Calculated properties

Crystal; Symmetry; Functional; Remark; Result
RbNa2BO3; Pmmn; r2SCAN+rVV10; -; ΔE_f -2.11 eV atom⁻¹
Hf6O9N2; P1, no. 1; PBE; -; ΔE_f -3.04 eV atom⁻¹
K2NaReH6; Fm-3m, no. 225; r2SCAN+rVV10; -; "ρ 3.61 g/cm^3; formation energy ΔE_cp relative to the most competing phases 165 meV per atom; cohesive energy of the solid 2.65 eV atom⁻¹"
Fe2VO4F2; P21, no. 4; r2SCAN+U; -; ΔE_f -2.21 eV atom⁻¹
ZnBe4O5; P21, no. 4; r2SCAN; -; "ρ 3.93 g/cm^3; formation energy ΔE_cp relative to the most competing phases 36 meV per atom; cohesive energy of the solid 5.76 eV atom⁻¹"
K2BeSi5S12; P1; r2SCAN+rVV10; -; ΔE_f -0.99 eV atom⁻¹
Ba3FeO4; P63/m, no. 176; r2SCAN; -; "anisotropy field μ0H_a (r2SCAN) -6.3 T; hardness parameter κ calculated with r2SCAN 0.00; upper limit of (BH)_max in r2SCAN 0 kJ/m³; magnetization μ_0M (r2SCAN) 0.30 T"
CuMn2Se3; Cmc21; r2SCAN+rVV10; -; average volume per atom 22.9 Å3/atom
MoReSi4; P4/mmm; r2SCAN; -; net magnetic moment μ 0.00 Bohr magnetons per atom
PbCuI3; R-3, no. 148; r2SCAN+rVV10; -; average volume per atom 36.5 Å3/atom
Ca4OCl6; P63mc, no. 186; r2SCAN; -; net magnetic moment μ 0.00 Bohr magnetons per atom
Li4SmTl3; Cc, no. 9; r2SCAN; 4f moments left out; net magnetic moment μ 0.00 Bohr magnetons per atom